According to HSE06 hybrid DFT, wurtzite Zn0.67Mg0.33O with Ce on 4.17% of the cation sites and compensating vacancies on 4.17% of the cation sites (stress-free, one quasi-random Zn28Mg16Ce2O48 cell) (remark: not checked against measurements) has an electromechanical coupling kt² of 12.8 %. At the HSE06 hybrid DFT level, wurtzite Al0.75Sc0.25N with Be on 18.8% of the cation sites and compensating vacancies on 6.25% of the N sites (stress-free, one quasi-random Al27Sc12Be9N45 cell) (remark: the same calculation in r2SCAN+rVV10 missed its lab check) shows an electromechanical coupling kt² of 23.0 %. At the DFT-LDA level, wurtzite BeO with Zn on 41.7% of the cation sites (stress-free, one quasi-random Be28Zn20O48 cell) (remark: not checked against measurements) shows an electromechanical coupling kt² of 2.9 %. At the r2SCAN meta-GGA level, wurtzite Al0.67Sc0.33N with Mg on 8.33% of the cation sites and Ti on 8.33% of the cation sites (stress-free, one quasi-random Al24Sc16Ti4Mg4N48 cell) (remark: the same calculation in r2SCAN+rVV10 missed its lab check; functionals disagree widely) shows an electromechanical coupling kt² of 31.1 %. According to r2SCAN+rVV10, wurtzite GaN with 8.33% Lu on the cation sublattice ((0001) film at +1% biaxial strain, one quasi-random Ga44Lu4N48 cell) (remark: not checked against measurements) has an electromechanical coupling kt² of 4.4 %. According to DFT-LDA, Mg/Zr co-substituted wurtzite-type AlN with cation fractions x_Mg = 12.5% and x_Zr = 12.5% and the dopants successively filling adjacent cation planes normal to [0001] (stress-free, Al36Mg6Zr6N48 cell) (remark: the same calculation in r2SCAN+rVV10 missed its lab check) has an electromechanical coupling kt² of 7.0 %. According to r2SCAN+rVV10, wurtzite AlN co-doped with Zn (8.33% of cation sites) and Hf (8.33% of cation sites) ((0001) film at +1% biaxial strain, one quasi-random Al40Zn4Hf4N48 cell) (remark: this method missed its lab check) has an electromechanical coupling kt² of 11.3 %. At the r2SCAN meta-GGA level, wurtzite AlN with B on 6.25% of the cation sites (stress-free, one quasi-random Al45B3N48 cell) (remark: the same calculation in r2SCAN+rVV10 missed its lab check) shows an electromechanical coupling kt² of 5.4 %. At the DFT (PBEsol) level, wurtzite Al0.75Sc0.25N with Zr on 12.5% of the cation sites and compensating vacancies on 4.17% of the cation sites (stress-free, one quasi-random Al28Sc12Zr6N48 cell) (remark: the same calculation in r2SCAN+rVV10 missed its lab check) shows an electromechanical coupling kt² of 26.8 %. According to r2SCAN meta-GGA, In-substituted wurtzite AlN (8.33% of all cation sites) with neighboring c-plane cation layers filled one by one (stress-free, Al44In4N48 cell) (remark: the same calculation in r2SCAN+rVV10 missed its lab check) has an electromechanical coupling kt² of 5.7 %. According to DFT-LDA, wurtzite AlN with 33.3% La on the cation sublattice ((0001) film at -1% biaxial strain, one quasi-random Al32La16N48 cell) (remark: the same calculation in r2SCAN+rVV10 missed its lab check) has an electromechanical coupling kt² of 3.4 %. According to r2SCAN+rVV10, wurtzite AlN with Dy on 4.17% of the cation sites (stress-free, one quasi-random Al46Dy2N48 cell) (remark: this method missed its lab check) has an electromechanical coupling kt² of 7.4 %. According to r2SCAN meta-GGA, wurtzite Al<sub>0.67</sub>Sc<sub>0.33</sub>N with 2.08% Y on the cation sublattice (stress-free, one quasi-random Al31Sc16YN48 cell) (remark: the same calculation in r2SCAN+rVV10 missed its lab check) has an electromechanical coupling kt² of 20.0 %. According to DFT (PBEsol), wurtzite GaN with Y on 50% of the cation sites (stress-free, one quasi-random Ga24Y24N48 cell) (remark: not checked against measurements) has an electromechanical coupling kt² of 21.0 %. At the r2SCAN meta-GGA level, wurtzite AlN with Ca on 16.7% of the cation sites and Si on 16.7% of the cation sites ((0001) film at 0% biaxial strain, one quasi-random Al32Ca8Si8N48 cell) (remark: the same calculation in r2SCAN+rVV10 missed its lab check) shows an electromechanical coupling kt² of 2.5 %. At the DFT-LDA level, wurtzite AlN with 33.3% In on the cation sublattice ((0001) film at +2% biaxial strain, one quasi-random Al32In16N48 cell) (remark: the same calculation in r2SCAN+rVV10 missed its lab check) shows an electromechanical coupling kt² of 9.4 %. According to r2SCAN+rVV10, wurtzite GaN with Mg on 16.7% of the cation sites and Si on 16.7% of the cation sites (stress-free, one quasi-random Ga32Mg8Si8N48 cell) (remark: not checked against measurements) has an electromechanical coupling kt² of 2.5 %. At the r2SCAN+rVV10 level, wurtzite AlN with Si on 6.25% of the cation sites and compensating vacancies on 2.08% of the cation sites ((0001) film at +1% biaxial strain, one quasi-random Al44Si3N48 cell) (remark: this method missed its lab check) shows an electromechanical coupling kt² of 9.1 %. According to DFT-LDA, wurtzite GaN with 12.5% Mg on the cation sublattice compensated by V_N on 4.17% of N sites (stress-free, one quasi-random Ga42Mg6N46 cell) (remark: not checked against measurements; the gap is narrow, which makes responses unsure) has an electromechanical coupling kt² of 3.2 %. At the r2SCAN meta-GGA level, wurtzite Al0.67Sc0.33N with Mg on 8.33% of the cation sites and Si on 8.33% of the cation sites (stress-free, one quasi-random Al24Sc16Si4Mg4N48 cell) (remark: the same calculation in r2SCAN+rVV10 missed its lab check) shows an electromechanical coupling kt² of 20.8 %. According to r2SCAN+rVV10, wurtzite Zn0.67Mg0.33O with Se on 2.08% of the anion sites (stress-free, one quasi-random Zn32Mg16O47Se cell) (remark: not checked against measurements) has an electromechanical coupling kt² of 13.3 %. At the DFT (PBEsol) level, wurtzite AlN co-doped with Li (8.33% of cation sites) and Ta (8.33% of cation sites) (stress-free, one quasi-random Al40Li4Ta4N48 cell) (remark: the same calculation in r2SCAN+rVV10 missed its lab check) shows an electromechanical coupling kt² of 17.0 %. At the r2SCAN meta-GGA level, wurtzite-type ZnO containing Al at 8.33% of cation sites and charge-balancing cation vacancies at 4.17% of cation sites (stress-free, one quasi-random Zn42Al4O48 cell) (remark: not checked against measurements) shows an electromechanical coupling kt² of 8.6 %. At the r2SCAN meta-GGA level, wurtzite GaN with Sr on 4.17% of the cation sites and Si on 4.17% of the cation sites (stress-free, one quasi-random Ga44Sr2Si2N48 cell) (remark: not checked against measurements) shows an electromechanical coupling kt² of 1.4 %.